{"formula": "WOCl4 adsorbed on Si-terminated t-WSi2(112)", "xc": "r2SCAN+rVV10//rev-vdW-DF2", "remark": "the same calculation in rev-vdW-DF2 missed its lab check; some starts fell apart, so it may be short-lived", "adsorption energy (negative if bound) [eV]": -2.55, "formation energy (against W(s), HCl(g), H2O(g) and H2(g)) [eV]": -3.76}
{"formula": "BuSH adsorbed on α-quartz SiO2(0001) with 9.7 geminal silanols per nm²", "case": "molecularly adsorbed at 0.70 per nm²", "xc": "HSE06-D3//r2SCAN+rVV10", "remark": "the same calculation in r2SCAN+rVV10 missed its lab check", "adsorption energy (negative if bound) [eV]": -0.53}
{"formula": "Rh(EtCp)(chd) adsorbed on Rh(111) precovered with 10.2 H per nm²", "case": "1.57 nm² cell, chd: 1,3-cyclohexadiene", "xc": "rev-vdW-DF2", "remark": "this method missed its lab check on clean surfaces", "adsorption energy (negative if bound) [eV]": -1.28, "change in adsorption energy from the clean surface (positive if weaker) [eV]": 0.22}
{"formula": "O atom adsorbed on the clean Al(111) surface", "case": "0.91/nm² coverage", "xc": "vdW-DF2", "remark": "the same calculation in r2SCAN+rVV10 missed its lab check", "adsorption energy (negative if bound) [eV]": -7.43, "adsorption energy (against half a free O2 molecule) [eV]": -4.73}
{"formula": "trisilylamine adsorbed on fluorinated monoclinic HfO2(-111), with 18.3 F per nm²", "case": "coverage 0.76 per nm², intact", "xc": "RPBE-D3//r2SCAN+rVV10", "remark": "not checked against measurements; the surface is metastable, as it has a lower form; a bond of the surface opens", "adsorption energy (negative if bound) [eV]": -0.54}
{"formula": "MoF6 adsorbed on Ir(111), with a quarter layer of O in fcc hollows (2×2)", "case": "coverage 0.98 per nm², intact", "xc": "r2SCAN+rVV10", "remark": "not checked against measurements; partly dissociated, with a bond stretched by over 18%; a bond of the surface opens", "adsorption energy (negative if bound) [eV]": -1.29}
{"formula": "SiH(NMe2)3 adsorbed on bare Si(100), with buckled dimers (p(2×2))", "case": "coverage 0.85 per nm², intact", "xc": "HSE06-D3//r2SCAN+rVV10", "remark": "the same calculation in r2SCAN+rVV10 missed its lab check; at best metastable, as a reacted form is lower in r2SCAN+rVV10", "adsorption energy (negative if bound) [eV]": -2.34}
{"formula": "AlMe2Cl adsorbed on hydroxylated monoclinic ZrO2(001), with 7.5 bridging OH per nm²", "case": "molecularly adsorbed at 0.93 per nm²", "xc": "ωB97M-V//r2SCAN+rVV10", "remark": "not checked against measurements; counts from the monomer, though the vapour can be largely dimers", "adsorption energy (negative if bound) [eV]": -2.27}